Calculated properties

1. hexagonal InAlS3 (P63/mmc): HSE06@PBE theoretical lowest direct band-gap energy E_dir 2.378 eV
2. (100) monoclinic RuNiSi4 surface (C2/m), 18.8 Å thick film: DFT-LDA (remark: doubtful: it includes the strain energy of another functional's geometry) surface energy 1.6 J/m^2
3. tetragonal Ba4Ru2TaNbO12 (I4/mmm): DFT (PBE) theoretical bandgap 0.0 eV
4. monoclinic Cd2Mn3Te5 (Cm), Se-on-Te substitution (site 4 of 5), substituted fraction x = 1/15: r2SCAN meta-GGA (remark: not the ground state; doubtful: it includes the strain energy of another functional's geometry) substitution energy -0.5 eV
5. monoclinic Sn4S5TeSe2 (Cm): r2SCAN meta-GGA cell length a 13.05 Å, unit-cell parameter b 7.616 Å, lattice parameter c 7.580 Å
6. (110) chalcopyrite silver gallium sulfide surface, 6.0 Å thick film: PBE+D3(BJ) VBM depth below vacuum 5.8 eV
7. (110) orthorhombic Ge2N2O surface (Cmc21), 14.8 Å thick film: DFT-LDA (remark: doubtful: it includes the strain energy of another functional's geometry) surface energy 1.5 J/m^2
8. NaHFCl (R3m): r2SCAN meta-GGA theoretical lowest direct band-gap energy E_dir 5.368 eV
9. tetragonal Mn2Fe2Ni7Pt5 (I-42m): PET-OMat-S (machine-learned potential) atomic volume 13 Å³ per atom
10. SnGe (P21/m), (010) surface, 8.8 Å film, hydrogen-capped: DFT (PBE) conduction band minimum below the vacuum level 4.0 eV
11. monoclinic Sn3GeO8 (C2/m), Sb-on-Sn substitution (site 1 of 2), substituted fraction x = 1/12: DFT (PBE) (remark: doubtful: it includes the strain energy of another functional's geometry) substitution energy 1.4 eV
12. orthorhombic SiO2 (silica) (Pna21), (100) surface, 5.1 Å thick film: BKS (force field) (remark: doubtful) surface energy 1.5 J/m^2 [experiment: SiO2 (phase not stated): mean surface energy 0.287 J/m²]
13. (11-20) trigonal CdHgSSe surface (P3m1), 6.4 Å thick film: PET-MAD-S 1.6 (machine-learned potential) surface energy 0.3 J/m^2
14. cubic K2TaNbO6 (Fm-3m), neutral K vacancy defect, 40 atoms per supercell: DFT (PBEsol) (remark: doubtful) total spin moment per cell 0.015 Bohr magnetons, highest spin moment of any atom 0.001 Bohr magnetons
15. monoclinic ScGaO3 (C2/m): DFT (PBEsol) elastic Debye temperature θ_D 551.1 K
16. orthorhombic Hf2SnGeO8 (Immm): DFT (PBE) mean Ge–neighbor distance (6 nearest neighbors) 1.961 Å
17. (11-20) rhombohedral CoNiSi4 surface (R-3m), 3.8 Å thick film: DFT (PBE) N(E) within ~0.2 eV of E_F 0.507 states/eV per atom
18. cubic YIn3N4 (Pm-3m), Ge-on-N substitution (next to 6 In), substituted fraction x = 1/16: SCAN N(E) within ~0.4 eV of E_F 0.209 states/eV per atom
19. (001) B1 rubidium chloride surface, 6.5 Å thick film: DFT-LDA VBM depth below vacuum 6.3 eV
20. alpha-TiPt, neutral Pt vacancy defect, in the titanium-rich limit, using a cell of 32 atoms: r2SCAN meta-GGA defect formation energy 1.2 eV
21. TaMo3S6Se2 (Pm), Br substituting for S (site 2 of 6), 1 in 12: r2SCAN+D3(BJ) N(E) within ~0.4 eV of E_F 0.146 states/eV per atom
22. fcc iridium (Fm-3m): DFT (PBEsol) N(E) within ~0.4 eV of E_F 0.928 states/eV per atom
23. monoclinic Y2ScInN4 (P2/m), Hf-on-Y substitution (site 1 of 2), substituted fraction x = 1/8: MACE-MPA-0 (machine-learned potential) substitution energy -0.2 eV
24. tetragonal RuCuAl2 (P4/mmm): DFT (PBEsol) N(E) within ~0.4 eV of E_F 0.381 states/eV per atom
25. BiSbSe2Te, As-on-Se substitution (next to 1 Bi and 2 Sb) in a sheet, substituted fraction x = 1/8: DFT-LDA cell length a 4.071 Å, unit-cell parameter b 7.095 Å, z_max − z_min of the atomic positions 7.266 Å, ⟨d⟩ from the doped site to its 3 NNs 2.762 Å, change in the in-plane area per atom -1.137 %
26. hexagonal HfMoN2 (P-6m2): DFT (PBE) formation enthalpy -0.9 eV/atom
27. monoclinic Si5C4Ge (Cm), neutral C vacancy defect (site 1 of 2), 30 atoms per supercell: DFT (PBEsol) (remark: doubtful: it relaxed to a cell whose proportions differ from the given one's by over 8%) N(E) within ~0.4 eV of E_F 0.131 states/eV per atom
28. (100) tetragonal BaCdSbF surface (P4/nmm), 4.6 Å thick film: r2SCAN meta-GGA theoretical bandgap 1.0 eV
29. Ge5SiAsP5, 2D sheet: PBE0@PBE (remark: doubtful) conduction band minimum below the vacuum level 3.5 eV
30. (11-20) WC-type tantalum carbide surface, 6.1 Å thick film: DFT (PBE) N(E) within ~0.2 eV of E_F 0.501 states/eV per atom
31. monoclinic TaNbO5 (Pm), neutral Ta vacancy defect, 28 atoms per supercell: DFT (PBE) (remark: doubtful: the moment doesn't fit the electron count, so bands are partly filled on this k-mesh) total spin moment per cell 4.593 Bohr magnetons, highest spin moment of any atom 0.873 Bohr magnetons
32. orthorhombic Ba4BiAs (Cmcm): MACE-MPA-0 (machine-learned potential) atomic volume 42 Å³ per atom